When a neutral selenium-on-silver antisite defect (next to 3 Ag, 3 Se and 1 Te) in trigonal SrAg2SeTe (space group P3m1, No. 156) (30-atom cell) is calculated with MGGAC (remark: doubtful), the net spin magnetisation per cell is 0.156 μ_B and the highest spin magnetic moment among all atomic sites is 0.027 μ_B.
We ran LAK on carbon on the nitrogen site (site 6 of 8) in monoclinic ZnN6 (space group C2, No. 5) (8.33% C) and found that its net spin magnetisation per cell is 1 μ_B and its highest spin magnetic moment among all atomic sites is 0.493 μ_B.
When a neutral H interstitial in CsClF6 (space group R-3) (24-atom cell) is calculated with PBEsol, the net spin magnetisation per cell is 1 μ_B and the highest spin magnetic moment among all atomic sites is 0.409 μ_B.
We ran HSE06 on a neutral vacancy on the selenium sublattice (next to 1 Hf and 2 Zr) in a sheet of Hf2ZrS4Se2 (27-atom cell) (remark: doubtful) and found that its net spin magnetisation per cell is 2 μ_B.